Task: estimate the HSE06 on r2SCAN geometries result for BP (F-43m) with 6.25% of the B atoms replaced by Be (2.7×10²¹ cm⁻³) (periodic dopants in the neutral charge state, lattice vectors of the r2SCAN-relaxed undoped host, spin-orbit effects omitted) (remark: not checked against measurements).
Answer: hole–dopant coupling strength (RMS matrix element × cell volume, Δk = 0.98 Å⁻¹, 0.48 eV from the VBM) 90 eV Å³

Task: estimate the LAK on r2SCAN geometries result for AlAs (F-43m) with Be on 3.12% of the Al sites (6.8×10²⁰ cm⁻³) (periodic array of neutral dopants, at the undoped r2SCAN lattice, no spin-orbit coupling) (remark: not checked against measurements).
Answer: hole–dopant coupling strength (RMS matrix element × cell volume, Δk = 0.55 Å⁻¹, 0.17 eV from the VBM) 30 eV Å³